barium strontium silicide BaSrSi (Pnma, orthorhombic)
functional: DFT (r2SCAN)
compression modulus: 29 GPa

Ba₂Mn₂As₂O (C2/m, monoclinic)
functional: DFT (r2SCAN)
dE_g/dP: -16.0 meV/GPa
calculated slope of Eg versus the natural logarithm of volume: 0.86 eV
calculated aV (lowest direct gap): 0.86 eV
volume scaling exponent of the magnetic moment: 0.24
bulk modulus of elasticity: 53.7 GPa

SrPF (Cmcm, orthorhombic)
functional: DFT (r2SCAN)
EFG Vzz (F): 0.87 ×10²¹ V/m²
η of the EFG at F: 0.11

erbium osmium boride ErOsB₂ (Pnma, orthorhombic)
functional: DFT (r2SCAN)
intensity reflection coefficient at 450 nm: 46 %
intensity reflection coefficient at 550 nm: 47 %
intensity reflection coefficient at 633 nm: 49 %
intensity reflection coefficient at 650 nm: 49 %

Nb3SeBr4Cl3 (P3m1)
functional: r²SCAN+rVV10
average QTAIM atomic volume of Nb: 13.7 Å3
average QTAIM atomic volume of Se: 27.5 Å3
average QTAIM atomic volume of Br: 30.8 Å3
average QTAIM atomic volume of Cl: 26.3 Å3

potassium sodium cadmium bromide KNaCd₂Br₆ (R3, rhombohedral)
functional: r²SCAN+rVV10
valence-band hole effective mass within the ab plane: 2.8 m_0
mh* along c: 1.4 m_0

NbVMo₂ intermetallic (Pmma, orthorhombic)
functional: DFT (r2SCAN)
CIELAB lightness L*: 82
color coordinate a*: -1
b*: 3
CIELAB chroma C*: 3

CO2 (R-3c)
functional: r²SCAN+rVV10
electron density-of-states effective mass: 0.70 m_0
conduction band effective density of states Nc at room temperature: 1.5e+19 cm⁻³
E_CB2 − E_CB1: 0.79 eV
hole effective mass mp*: 8.6 m_0
valence-band density-of-states effective mass: 12 m_0
300 K effective density of valence-band states NV: 1.1e+21 cm⁻³